Task: estimate the rev-vdW-DF2//r²SCAN+rVV10 result for the etch reaction PdCl2(s) + H(Me2amd)(g) → PdCl(Me2amd)(g) + HCl(g) (Me2amd = N,N'-dimethylacetamidinate) of solid PdCl2 [Pnnm] (remark: only r2SCAN+rVV10 has a lab check's verdict).
Answer: energy of the overall reaction per atom removed 2.01 eV

Task: estimate the r²SCAN result for an O atom (bonded to 4 In; 3.89 Å from the defect) at an O vacancy holding two H (charge +2; as one H on metal and a hydroxyl; the missing O was bonded to 2 In and 2 Ga; nearest metals Ga at 1.8 Å, In at 2.4 Å, Ga at 2.4 Å, In at 2.4 Å and Ga at 3.4 Å) in indium gallium oxide (amorphous, 3 In per 1 Ga) (remark: not checked against measurements; a learned potential made the glass; without the cell's charged background, about 0.2 eV higher per unit of positive charge; with the core hole its sign may differ).
Answer: initial-state contribution to the O 1s binding energy shift from the average over O atoms in the defect-free film 0.38 eV and ΔEB(O 1s, initial state) with respect to the same site in the defect-free cell 0.14 eV

Task: estimate the PBEsol result for the band of the C-C stretch of CH3 bonded to C (mixed with the rock of CH3 bonded to C; the higher in wavenumber of 2 such; one mode per cell) at the reacting site after the step O-HfCl3* + iPrOH → O-HfCl2(OiPr)* + HCl (earlier: HfCl4 binds at O-H and loses Cl as HCl) on SiO2(101) (α-cristobalite, 4.9 single silanols/nm²) (1.6 nm² surface cell) (remark: not checked against measurements; another conformer than in r2SCAN+rVV10; the product may have lower forms).
Answer: IIR per cell (E ⊥ surface) 3.8 km/mol

Q: What does optB88-vdW on rev-vdW-DF2 geometries give for an ordered monolayer of the phosphonic acid C4H11O3P (R-PO(OH)2 → RPO3H* + ½ H2, R = butyl) on pristine Pd(111) (molecules packed at 3.81 per nm², 1 to a cell) (remark: not checked against measurements; r2SCAN+rVV10's magnetism here may be an artefact)?
A: The reaction energy per molecule relative to the uncoated surface and gas-phase molecules (negative = favorable) is -1.54 eV.

Q: What does rev-vdW-DF2 give for the band of the symmetric C-H stretch of CH2 bonded to C and Si (one mode per cell) at the reacting site after the step O-H* + Si(nPr)Cl3 → O-Si(nPr)Cl2* + HCl on (0001)-oriented α-Al2O3 with a hydroxylated surface (15.3 bridging OH sites/nm²) (1.4 nm² surface cell) (remark: not checked against measurements; the product may have lower forms)?
A: The IIR per cell (E ⊥ surface) is 3.2 km/mol.

Q: What does PBEsol on HSE06 geometries give for a Mg dopant on an Al site next to a Mg dopant on an Al site in 2H-aluminium nitride (charge +1, spin 3/2, about C1 symmetry, nucleus: N with 3 Al at 1.90 to 1.94 Å and 1 Mg at 2.13 Å, 3.46 Å from the atom with the most spin) (remark: not a gapped ground state in this method)?
A: The isotropic ¹⁴N hfcc is 2.74 MHz, the ¹⁴N anisotropic hyperfine constant b (A∥ = a + 2b) is 5.95 MHz, the quadrupolar coupling constant CQ for nitrogen-14 is 2.75 MHz and the integrated spin magnetization in the atom's Voronoi volume is 0.406 electrons.

Task: estimate the RPBE//rev-vdW-DF2 result for the reaction Rh(CH2CHCH2)(CO)2* → Rh(CH2CHCH)(CO)2* + H* on Al/Rh-terminated RhAl(110) precovered with 15.8 Rh per nm² (1.01 nm² cell).
Answer: transition-state energy relative to the gas-phase reactant -1.45 eV and ΔEa,app (covered − clean), with gas-phase reference states -1.33 eV

Task: estimate the PBEsol ΔSCF on r²SCAN geometries result for N on C's site next to Si on C's site in 4H-SiC [P63mc] (4H polytype, charge -1, on the C site with 4 Si at 1.89 Å and the C site with 4 Si at 1.88 to 1.90 Å, atom: N with 4 Si at 1.78 to 2.14 Å, part of the defect) (remark: such values missed their lab check).
Answer: N 1s binding energy minus that of nitrogen substituting for carbon in charge state +1 -2.18 eV